Simulation summary

ScRuB4 in Pbam by r2SCAN -> mean ε2 over 800–2500 nm (interband only, no Drude term) 25
Ca2Ir3Ga5 in Ibam by r2SCAN -> mean ε2 over 800–2500 nm (interband only, no Drude term) 29
Sc2CuAgSn2 in P3m1, #156 by r2SCAN -> mean ε2 over 800–2500 nm (interband only, no Drude term) 16
Y2Ni4AsP3 in P-4m2, #115 by r2SCAN -> mean ε2 over 800–2500 nm (interband only, no Drude term) 35
YPd6Au6 in Immm, #71 by r2SCAN -> mean ε2 over 800–2500 nm (interband only, no Drude term) 39
HfAgAu in I4mm, #107 by r2SCAN -> mean ε2 over 800–2500 nm (interband only, no Drude term) 23
La2Pd4Pt2Ge in I4/mmm by r2SCAN -> mean ε2 over 800–2500 nm (interband only, no Drude term) 40
Sc4SbAsSe2 in P2/m, #10 by r2SCAN -> mean ε2 over 800–2500 nm (interband only, no Drude term) 6.0
HfNi2ZnAl4 in I4/mmm by r2SCAN -> mean ε2 over 800–2500 nm (interband only, no Drude term) 29
Sr4InP in P4/mmm by r2SCAN -> mean ε2 over 800–2500 nm (interband only, no Drude term) 7.5
BaSrBi in F-43m, #216 by r²SCAN+rVV10 -> mean ε2 over 800–2500 nm (interband only, no Drude term) 2.1
Sr2ZnGe3 in Fmmm, #69 by r2SCAN -> mean ε2 over 800–2500 nm (interband only, no Drude term) 15
ZrPd6Si4 in P-6m2, #187 by r2SCAN -> mean ε2 over 800–2500 nm (interband only, no Drude term) 31
Zr2Ir2Au in P4/mbm, #127 by r2SCAN -> mean ε2 over 800–2500 nm (interband only, no Drude term) 41
ScZrNS in R3m, #160 by r2SCAN -> mean ε2 over 800–2500 nm (interband only, no Drude term) 31
Mg3Ni4As4 in Immm, #71 by r2SCAN -> mean ε2 over 800–2500 nm (interband only, no Drude term) 20